Simulation summary

At the harmonic transition-state theory on rev-vdW-DF2 level, the decomposition of surface-bound BF₂ to surface-bound BF and fluorine adatom on Mo(110) (remark: this method missed its lab check on barriers) shows a log10 of the forward rate coefficient in s⁻¹ at 200 °C of 9.7, a log10 of the forward rate coefficient in s⁻¹ at 300 °C of 10.2, a log10 of the forward rate coefficient in s⁻¹ at 400 °C of 10.5 and a log₁₀(k_−1/s⁻¹), reverse step, per site with θ = 1 for each reacting adsorbate, T = 300 °C of 5.8. At the harmonic transition-state theory on RPBE//rev-vdW-DF2 level, the reaction Rh(acac)(cod)* → Rh(cyclo[CH2CH2CHCHCH2CHCHCH])(acac)* + H* on Rh(111) precovered with 2.5 CH3 per nm² (1.57 nm² cell, acac: acetylacetonate, cod: 1,5-cyclooctadiene) (remark: the layer rearranges into a higher form than its reference, and a lower one may exist; the search may have missed a lower arrangement of the layer; may be too fast, as any rise to the separated fragments isn't counted; the reactant is unbound in this method, so this means little) shows a log10 of the forward rate coefficient in s⁻¹ at 200 °C of 0.7, a log10 of the forward rate coefficient in s⁻¹ at 300 °C of 2.8 and a log10 of the forward rate coefficient in s⁻¹ at 400 °C of 4.3. At the harmonic transition-state theory on r2SCAN+rVV10//rev-vdW-DF2 level, the reaction CH3CHCHCH2* → CH2CHCHCH2* + H* on Ru(0001) (remark: the same calculation in rev-vdW-DF2 missed its lab check on barriers) shows a log10 of the forward rate coefficient in s⁻¹ at 200 °C of 11.8, a log10 of the forward rate coefficient in s⁻¹ at 300 °C of 11.9, a log10 of the forward rate coefficient in s⁻¹ at 400 °C of 12.0 and a log₁₀(k_−1/s⁻¹), reverse step, per site with θ = 1 for each reacting adsorbate, T = 300 °C of 6.4. According to harmonic transition-state theory on r2SCAN+rVV10//rev-vdW-DF2, H loss from cyclo[CH(O)CHCH₂CH₂CHCH]* to the surface, giving cyclo[CH(O)CHCH₂CHCHCH]* + H*, on Ir(211) (remark: the same calculation in rev-vdW-DF2 missed its lab check on barriers) has a log10 of the forward rate coefficient in s⁻¹ at 200 °C of 12.5, a log10 of the forward rate coefficient in s⁻¹ at 300 °C of 12.5, a log10 of the forward rate coefficient in s⁻¹ at 400 °C of 12.6 and a log₁₀(k_−1/s⁻¹), reverse step, per site with θ = 1 for each reacting adsorbate, T = 300 °C of 3.7.